Q: What does B2GP-PLYP-D3(BJ)//ωB97X-D3(BJ) give for gaseous IrH(PF3)3 (name: hydridotris(trifluorophosphine)iridium) (remark: not checked against measurements)?
A: The IE_v is 9.20 eV, the adiabatic ionisation energy is 8.57 eV, the EA_v is 1.26 eV, the EA_adiab is 2.15 eV and the first VDE of the corresponding monoanion is 3.30 eV.

Q: What does CCSD(T)//ωB97X-D3(BJ) give for gaseous IrO (name: iridium monoxide) (remark: not checked against measurements; a ground state's spin is unsure)?
A: The IE_v is 9.28 eV and the adiabatic ionisation energy is 9.27 eV.

Task: estimate the PBE0-D3(BJ)//ωB97X-D3(BJ) result for gaseous Au(CO) (name: carbonylgold) (remark: not checked against measurements).
Answer: IE_v 8.05 eV, adiabatic ionisation energy 7.63 eV, EA_v 1.33 eV, EA_adiab 1.52 eV and first VDE of the corresponding monoanion 2.14 eV

Task: estimate the r2SCAN-D4//ωB97X-D3(BJ) result for gaseous GeN (name: germanium mononitride) (remark: not checked against measurements; an electronic state is unsure).
Answer: IE_v 9.69 eV

Task: estimate the B2GP-PLYP-D3(BJ)//ωB97X-D3(BJ) result for gaseous IrCp(C2Me2) (name: (2-butyne)(cyclopentadienyl)iridium) (remark: not checked against measurements).
Answer: IE_v 7.68 eV, adiabatic ionisation energy 7.16 eV, EA_adiab -0.06 eV and first VDE of the corresponding monoanion 0.16 eV

Task: estimate the B2GP-PLYP-D3(BJ)//ωB97X-D3(BJ) result for gaseous TiCl(OH)2 (name: chlorodihydroxotitanium) (remark: not checked against measurements).
Answer: IE_v 8.10 eV, adiabatic ionisation energy 7.85 eV and EA_v 0.30 eV

Q: What does CCSD(T)//ωB97X-D3(BJ) give for gaseous GaH2I (name: dihydridoiodogallium)?
A: The IE_v is 9.60 eV.

Q: What does PBE0-D3(BJ)//ωB97X-D3(BJ) give for gaseous ZnMe2(SMe2) (name: (dimethyl sulfide)dimethylzinc) (remark: not checked against measurements)?
A: The IE_v is 8.40 eV and the adiabatic ionisation energy is 7.54 eV.

Q: What does r2SCAN-D4//ωB97X-D3(BJ) give for gaseous TiCl2I (name: dichloroiodotitanium)?
A: The IE_v is 8.53 eV.

Q: What does B2GP-PLYP-D3(BJ)//ωB97X-D3(BJ) give for gaseous GeH2(CF3) (name: dihydrido(trifluoromethyl)germanium) (remark: not checked against measurements)?
A: The IE_v is 9.34 eV, the adiabatic ionisation energy is 8.37 eV, the EA_v is 1.63 eV, the EA_adiab is 2.38 eV and the first VDE of the corresponding monoanion is 3.04 eV.

Q: What does PBE0-D3(BJ)//ωB97X-D3(BJ) give for gaseous FeCp(SiH3)(CO)2 (name: dicarbonyl(cyclopentadienyl)(silyl)iron) (remark: not checked against measurements)?
A: The IE_v is 7.95 eV, the EA_adiab is 0.60 eV and the first VDE of the corresponding monoanion is 1.14 eV.

Q: What does PBE0-D3(BJ)//ωB97X-D3(BJ) give for gaseous CH2=CMeCOOMe (name: methyl methacrylate)?
A: The IE_v is 9.79 eV and the adiabatic ionisation energy is 9.20 eV.